gaseous Er2(OtBu)2(C5H5)4 in the saturated vapor over solid Er2(OtBu)2(C5H5)4, crystal of discrete molecules packed in P21/c, 2 f.u. in the primitive cell / r2SCAN+rVV10//rev-vdW-DF2 (remark: the same calculation in rev-vdW-DF2 missed its lab check on differences between like compounds; melting and decomposition are ignored; a very soft mode may overstate the entropy and pressure) / mole fraction in the saturated vapor at a total pressure of 1 Torr 0.037